Q: What does vdW-DF2 give for Ba3CaSn2O9 (P-3m1) (-3% biaxial strain in the (10-10) plane, other dimensions held)?
A: The electronic density of states near the Fermi level (within about 0.4 eV) is 0.885 states/eV per atom, the strain energy per atom is 23.71 meV atom⁻¹ and the ⟨σ∥⟩ (tension positive) is -7.970 GPa.

Task: estimate the HSE result for MnNi₂In₃ (P4/mmm).
Answer: formation energy -0.1 eV atom⁻¹

Q: What does GGA-PBEsol give for Ru4Rh3Co (Pm) (+0.8% biaxial strain in the (001) plane)?
A: The electronic density of states near the Fermi level (within about 0.2 eV) is 1.121 states/eV per atom, the near-EF spin polarization is 6.03 %, the maximum site-projected spin moment is 1.412 μ_B, the strain energy per atom is 3.034 meV atom⁻¹ and the ⟨σ∥⟩ (tension positive) is 4.745 GPa.

Q: What does r²SCAN give for Hf3Sn (Pm-3n) (on the lattice of Nb3Sn)?
A: The bulk modulus is 200 GPa.

Q: What does revTPSS give for Fe₂MnNi (Fm3̄m) (in the unit cell of Fe₂MnPt)?
A: The theoretical band gap is 0.0 eV.

Task: estimate the r²SCAN result for Ga₈Si₃GeO₄ (C2) (+1.5% (100) biaxial strain).
Answer: maximum first-shell Ga–neighbour separation r_max 2.099 angstrom and strain component in the direction normal to (100) -1.046 %

Q: What does r²SCAN give for In₂Al₄P₃Sb₃ (P4̄m2)?
A: The formation energy is -0.4 eV atom⁻¹.

Q: What does WC give for Pb₂CdSnS₄ (P4mm) (+1% (001) biaxial strain)?
A: The theoretical band gap is 0.0 eV.